Formula & Space group & Case & Theory & Remark & Result \\
\hline
monoclinic In₂AlGaAs₄ & Pm & - & GGA-PBE & - & unit cell dimension a 6.896 Å; cell parameter along the b axis 4.201 Å; c-axis lattice parameter 7.298 Å; D_calc 4.917 g/cc; average nearest-neighbor distance 2.529 Å; lattice parameter β (conventional cell) 90.09 deg \\
rhombohedral PbCdTe₂ & R-3m & -1.5% (0001) biaxial strain & LDA & - & V/N 29.2 Å³ per atom \\
tetragonal SnPb₅Ge₆ & P-4m2 & - & PET-OMAD-S (machine-learned potential) & without LO-TO splitting & ω_max(Γ) 206 cm^-1 \\
monoclinic ordered Sn₀.₂₅Ge₀.₇₅Se & Pm & - & LDA & - & electron band mass 0.21 m0 \\